Calculated properties

| formula | symmetry | case | method | remark | result |
|---|---|---|---|---|---|
| HCOOH(a) → CHOH(a) + O(a) on the Mo(321) surface with a preadsorbed fluorine density of 10.8 atoms/nm² | - | simulation cell of 1.11 nm² in the surface plane | rev-vdW-DF2 | - | O-C distance in the transition state (breaking bond) 1.75 Å; magnitude of the transition state's imaginary frequency (rigid slab) 170 cm-1; net Bader charge on the adsorbate in the transition state -0.79 e; zero-point correction to the forward barrier -0.05 eV |
| ZrSiO₄ | No. 141 | substitutional K on the Si site (K_Si) | HSE | - | distance from the K atom to its nearest neighbour, O (charge +2) 2.30 Å; displacement of the K atom from the lattice site (charge +2) 1.41 Å; distance from the K atom to its nearest neighbour, O (charge +1) 2.28 Å; displacement of the K atom from the lattice site (charge +1) 1.27 Å; distance from the K atom to its nearest neighbour, O (charge 0) 2.30 Å; displacement of the K atom from the lattice site (charge 0) 1.11 Å |
| aqueous cleavage of the Si-Sb bond of SiH2(OH)-SbH2 (a cluster model of antimony-doped silicon) by HF with H3O⁺ | - | 3 additional explicit water molecules, 1 M preassociated etchant, associative pathway | LC-ωPBE-D3(BJ)/SMD//B3LYP-D4 | this method missed its lab check | Gibbs energy barrier at 25 °C (largest rise from the reactants or any minimum reached first) 85.6 kJ/mol; log10 of the Eyring rate per bond in s⁻¹ (25 °C, 1 mol/L of preassociated etchant) -2.2 |
| amorphous HfO2 with 6.7 OH per nm² | - | band of the O-H stretch of OH bonded to Hf (one mode per cell) at the reacting site before the step O-H* + HfCl4 → O-HfCl3* + HCl, 1.2 nm² cell | rev-vdW-DF2 | one small patch, and a learned potential made the glass | mean length of the stretching bonds 0.969 Å |
| amorphous In-Ga-Zn-O (In:Ga:Zn = 1:3:6) | - | O atom (bonded to 1 In, 1 Ga and 2 Zn; 2.70 Å from the defect) at interstitial H (charge -1; as H on metal; nearest metals Zn at 1.7 Å, Ga at 1.9 Å, Ga at 2.8 Å, In at 2.8 Å and Zn at 2.9 Å) | HSE06 on r2SCAN geometries | such values missed their lab check; a learned potential made the glass; usually not the lowest form at this charge | quadrupole coupling C_Q of ¹⁷O 1.84 MHz |
| thermal ALD of CuAl2 on Al/Cu-terminated θ-CuAl2(101) from [Cu(iPr-amd)]2, then Al(CH3)2Cl, then H2 | - | doses: 10 Pa for 2 s then 100 Pa for 10 s then 100 Pa for 10 s, with 5 s purges, iPr-amd: N,N'-diisopropylacetamidinate | a mean-field microkinetic model on rev-vdW-DF2 (worse than guessing on published processes) | this model missed its lab check; growth from the precursor alone may be false; the precursor already loosens a ligand as it lands; the model has no sink for the precursor's carbon, so any that stays limits growth; saturation is unsure, as dense layers rebuild the surface; no growth of CuAl2, with solid C favoured; that may be false, as this functional puts deposition too far uphill; not yet steady | net Al growth per cycle (200 °C) 0.00 atoms/nm²; net Cu growth per cycle (200 °C) 0.098 atoms/nm² |
| Ta | No. 229 | free-standing [100] NW (diameter 2.04 nm), longitudinal transport at 300 K, 60 atoms per period, from projections onto atom-centered spheres | r²SCAN | - | share of the ballistic conductance (on the undercoordinated atoms) 46.0 % |
| amorphous In-Ga-Zn-O (In:Ga:Zn = 1:4:1) | - | Ga atom (bonded to 5 O; 2.46 Å from the defect) at an O vacancy (charge +2; the missing O was bonded to 1 In, 2 Ga and 1 Zn; nearest metals In at 2.4 Å, Ga at 2.5 Å, Zn at 2.7 Å, Ga at 2.8 Å and Zn at 3.2 Å) | r²SCAN | such values missed their lab check; a learned potential made the glass; includes a lasting rearrangement of the glass; the sign means little, as η is near 1 | quadrupole coupling C_Q of ⁷¹Ga 18.3 MHz; field-gradient asymmetry η 0.95 |
| Hf(C₂H₃NO₂)(OH)₄²⁻ ion in water solution | - | distorted octahedral, singlet, ligand bound by 1 O on N and 1 carbonyl O; ligand, in any protonation state: acetohydroxamate | ωB97M-V/SMD//B3LYP-D4 with no outer waters | - | HOMO energy -7.904 eV; LUMO energy (may be a diffuse state) 0.913 eV; continuum solvation energy -870.3 kJ/mol; dipole moment (about the center of mass) 6.49 D |
| clean (101) face of anatase-phase TiO₂ | - | etch step F2(g) → F (on 1 O) + F (on 1 Ti) (F2 breaking its F-F bond), periodic slab with a lateral area of 1.16 nm² | r2SCAN+rVV10 | charges from the smooth valence density | total Bader charge of the atoms that came from the gas (at the transition state) -0.09 e; total Bader charge of the atoms that came from the gas (with the products adsorbed) -0.76 e |
| activated complex for chlorine diffusion into the aluminum-terminated (110) face of Al₃Ti | - | θ = 1.4 Cl atoms nm⁻², between the preferred surface site and the preferred subsurface site 2.15–5 Å deep | rev-vdW-DF2 | the saddle leads to a state with a displaced host atom | vibrational frequency of Cl in the fixed host (lower of two modes across the path) 226 cm⁻¹; vibrational frequency of Cl in the fixed host (higher of two modes across the path) 327 cm⁻¹ |
| bare (111)-oriented platinum surface | - | ordered monolayer of the phosphonic acid C11H25O4P (R-PO(OH)2 → RPO3H* + ½ H2, R = 11-hydroxyundecyl), 1-molecule cell, 5 molecules/nm² | optB88-vdW on rev-vdW-DF2 geometries | not checked against measurements; includes a rearrangement of the surface | reaction energy per molecule (from the uncoated surface and the gas, negative if favourable) -2.28 eV |
| P42/nmc tetragonal Hf₀.₅Zr₀.₅O₂, Ba on 6.25% of cation sites, compensating O vacancies on 3.12% of O sites | - | Hf₁₅Zr₁₅Ba₂O₆₂ SQS supercell, one configuration, matched to the polar phase's (001) plane at 0% biaxial strain, own lowest-energy orientation | r2SCAN+rVV10 | the tetragonal cell is distorted, and is tetragonal only on average | mean Born effective charge of Ba 2.84 e; mean Born effective charge of Hf 5.22 e; mean Born effective charge of Zr 5.31 e; mean Born effective charge of O -2.64 e |
| initially bare NbN (100) (5.2 nm⁻² N → O) | - | removal of one surface atom as NbO(g), lateral cell area of 0.78 nm² | r2SCAN+rVV10 | not checked against measurements; an upper bound; the slab may be too thin | removal energy (at the easiest site found, with any ligands taken from the surface) 7.41 eV |
| bilayer of GaSe-type GaInSe2 (Se-Ga-In-Se from the bottom) on GaSe-type GaInSe2 (Se-In-Ga-Se from the bottom) in AbbA CbbC stacking | - | stacking sequence read from the bottom up, capital letters denote anions | rev-vdW-DF2 with spin-orbit coupling | not checked against measurements | valence band maximum relative to the vacuum above (at 0.15 of the way from Γ to K) -5.815 eV; share of the valence band maximum on layer 1 from the bottom 50 %; share of the valence band maximum on layer 2 from the bottom 50 %; conduction band minimum relative to the vacuum above (at Γ) -4.930 eV; share of the conduction band minimum on layer 1 from the bottom 50 %; share of the conduction band minimum on layer 2 from the bottom 50 % |
| the aqueous cleavage of the Si-N bond of Si(NHSiH3)2(NH2)-NHSiH3 (a cluster model of silicon nitride) by HF with H3PO4 | - | 3 further explicit waters, etchant at 1 mol/L, its parts already together, associative path | PBE0-D3(BJ)/SMD//B3LYP-D4 | this method missed its lab check; ωB97M-V's Si-N barriers are far below those from measured etch rates | Gibbs energy barrier at 25 °C (largest rise from the reactants or any minimum reached first) 40.7 kJ/mol; log10 of the Eyring rate per bond in s⁻¹ (25 °C, 1 mol/L of preassociated etchant) 5.7 |